Simulation summary

FrGaSSe(100) surface [#2], 11.1 Å film | HSE06 | average nearest-neighbor distance ⟨d_NN⟩ 2.636 angstrom | distance between the top and bottom atomic planes of the slab 10.33 angstrom | min. internuclear distance 2.224 angstrom
Pd2NiTe6(010) surface [#12], 4.0 Å film | r2SCAN | average nearest-neighbor distance ⟨d_NN⟩ 2.535 angstrom | distance between the top and bottom atomic planes of the slab 2.579 angstrom | min. internuclear distance 2.459 angstrom
Mn2Ta2O7(010) surface [#12], 8.9 Å film | HSE06 (remark: not the ground state) | average nearest-neighbor distance ⟨d_NN⟩ 1.892 angstrom | distance between the top and bottom atomic planes of the slab 7.741 angstrom | min. internuclear distance 1.830 angstrom
ScAlO3 perovskite [Pnma], (100) surface, 5.2 Å film | HSE06 | average nearest-neighbor distance ⟨d_NN⟩ 1.857 angstrom | distance between the top and bottom atomic planes of the slab 4.374 angstrom | min. internuclear distance 1.804 angstrom
Y5RuIr4(110) surface [#123], 7.2 Å film | r2SCAN | average nearest-neighbor distance ⟨d_NN⟩ 2.887 angstrom | distance between the top and bottom atomic planes of the slab 4.967 angstrom | min. internuclear distance 2.823 angstrom
AcAt3, (0001) film, about 12 Å thick, with I for the outermost At | PBEsol | average nearest-neighbor distance ⟨d_NN⟩ 3.367 angstrom | thickness between the outermost atoms 10.24 angstrom | distance from a substituted site to the nearest host atom in the film 3.268 angstrom
Sc5Sb4Se(001) surface [#71], 10.1 Å film | r2SCAN | average nearest-neighbor distance ⟨d_NN⟩ 2.858 angstrom | distance between the top and bottom atomic planes of the slab 8.478 angstrom | min. internuclear distance 2.786 angstrom
Y2ScRh3, (010)-oriented film, about 14 Å thick ({110} on the underlying cubic axes), with Pt for the outermost Rh | PBEsol | average nearest-neighbor distance ⟨d_NN⟩ 2.801 angstrom | thickness between the outermost atoms 11.90 angstrom | distance from a substituted site to the nearest host atom in the film 2.682 angstrom
MnFeNiGa(110) surface [#216], 6.0 Å film | PBEsol (remark: doubtful) | average nearest-neighbor distance ⟨d_NN⟩ 2.401 angstrom | distance between the top and bottom atomic planes of the slab 4.383 angstrom | min. internuclear distance 2.356 angstrom
Y2BiSbO8 [Cmmm], (010) surface, 7.2 Å film | HSE06 | average nearest-neighbor distance ⟨d_NN⟩ 2.053 angstrom | distance between the top and bottom atomic planes of the slab 6.508 angstrom | min. internuclear distance 1.989 angstrom
triclinic cupric tungstate(110) surface, 10.3 Å film | HSE06 (remark: not the ground state) | average nearest-neighbor distance ⟨d_NN⟩ 1.826 angstrom | distance between the top and bottom atomic planes of the slab 9.890 angstrom | min. internuclear distance 1.729 angstrom
MoRh2Co [I4/mmm], (100) surface, 5.6 Å film | r2SCAN | average nearest-neighbor distance ⟨d_NN⟩ 2.603 angstrom | distance between the top and bottom atomic planes of the slab 3.744 angstrom | min. internuclear distance 2.561 angstrom